First-principles data

With rev-vdW-DF2, we obtain for HfSnSe2Te2 (space group C2/m) a V/N of 30.1 Å^3/atom.

Calculations on SbS2 (space group C2/m) (-1% biaxial strain in the (001) plane) with r²SCAN+rVV10+SOC yield a V/N of 23.0 Å^3/atom.

Calculations on Pt3Al (space group Pm-3m) (-2.4% (001) biaxial strain) with OFR2 yield a V/N of 14.2 Å^3/atom.

Calculations on K4Na2AsBi (space group P-6m2) with GGA-PBEsol yield a V/N of 35.3 Å^3/atom.

With HSE, we obtain for magnesium indium selenide (space group I-42m) (+1.6% (110) biaxial strain) a V/N of 29.7 Å^3/atom.

With HISS, we obtain for CsFeF6 (space group R-3m) a V/N of 18.0 Å^3/atom.

Calculations on B2Al4N5P (space group P3m1) with HSE yield a V/N of 10.3 Å^3/atom.

With DFT-LDA, we obtain for Al2AsPSe8 (space group C2) a V/N of 24.4 Å^3/atom.